First-principles data

At the r2SCAN level, double perovskite Ca2GaTaO6 (T/K = 300) shows a phonon thermal conductivity (κph) of 5.7 W/(m K), a lattice thermal conductivity κ_pure of isotopically pure material of 5.7 W/(m K), a phonon thermal conductivity for a grain size of 100 nm of 4.1 W/(m K), a phononic thermal diffusivity of 2.0 mm²/s, a ρc_v of 2.83 MJ/(m³ K) and a heat-capacity-weighted anharmonic phonon linewidth as a percentage of frequency of 2.2.

According to r2SCAN, tetragonal BeCdGe2As4 [I-4] (T/K = 600) has a κ_lat (a axis) of 6.8 W/(m K), a κ_lat (b axis) of 6.8 W/(m K) and a c-axis phonon thermal conductivity kph of 5.5 W/(m K).

At the r2SCAN+rVV10 level, trigonal BaCa2Bi2 [P-3m1] (T/K = 600) shows a κ_lat (a axis) of 1.4 W/(m K), a κ_lat (b axis) of 1.4 W/(m K) and a c-axis phonon thermal conductivity kph of 1.4 W/(m K).

According to r2SCAN, triclinic AuIn3O6 [P-1] (T/K = 300) has a κ_lat (a axis) of 8.5 W/(m K), a κ_lat (b axis) of 8.5 W/(m K) and a c-axis phonon thermal conductivity kph of 6.1 W/(m K).

At the r2SCAN level, Sr2Pd3O8 [C2/m] (at 600 K) shows a κ_lat (a axis) of 4.4 W/(m K), a κ_lat (b axis) of 6.5 W/(m K) and a c-axis phonon thermal conductivity kph of 6.8 W/(m K).

At the r2SCAN+rVV10 level, tetragonal Al2TeS2 [I41md] (T/K = 600) shows a κ_lat (a axis) of 2.5 W/(m K), a κ_lat (b axis) of 2.5 W/(m K) and a c-axis phonon thermal conductivity kph of 2.6 W/(m K).

According to r2SCAN+U, Ba2NiO4 [I4/mmm] (at 300 K) (remark: metallic, and in good metals electrons carry most of the heat; the lattice part leaves out scattering by electrons, so may be too high) has a phonon thermal conductivity (κph) of 4.5 W/(m K), a lattice thermal conductivity κ_pure of isotopically pure material of 4.5 W/(m K), a phonon thermal conductivity for a grain size of 100 nm of 3.3 W/(m K), a phononic thermal diffusivity of 1.8 mm²/s, a ρc_v of 2.46 MJ/(m³ K) and a heat-capacity-weighted anharmonic phonon linewidth as a percentage of frequency of 2.8.

At the r2SCAN level, orthorhombic CdBeS2 [Pmc21] (T/K = 600) shows a κ_lat (a axis) of 6.0 W/(m K), a κ_lat (b axis) of 4.0 W/(m K) and a c-axis phonon thermal conductivity kph of 4.3 W/(m K).

At the r2SCAN level, marcasite-type RuP2 [Pnnm] (at 600 K) shows a κ_lat (a axis) of 19 W/(m K), a κ_lat (b axis) of 19 W/(m K) and a c-axis phonon thermal conductivity kph of 20 W/(m K).

According to r2SCAN, Cu3(PO4)2 [P-1] (at 600 K) has a κ_lat (a axis) of 3.3 W/(m K), a κ_lat (b axis) of 1.8 W/(m K) and a c-axis phonon thermal conductivity kph of 3.2 W/(m K).

At the r2SCAN level, tetragonal sodium hexafluorostannate [P42/mnm] (T/K = 300) shows a κ_lat (a axis) of 2.1 W/(m K), a κ_lat (b axis) of 2.1 W/(m K) and a c-axis phonon thermal conductivity kph of 1.8 W/(m K).

According to r2SCAN+rVV10, TlLuSe2 [R-3m] (at 600 K) has a phonon thermal conductivity (κph) of 0.72 W/(m K), a lattice thermal conductivity κ_pure of isotopically pure material of 0.73 W/(m K), a phonon thermal conductivity for a grain size of 100 nm of 0.62 W/(m K), a phononic thermal diffusivity of 0.48 mm²/s, a ρc_v of 1.50 MJ/(m³ K) and a heat-capacity-weighted anharmonic phonon linewidth as a percentage of frequency of 7.0.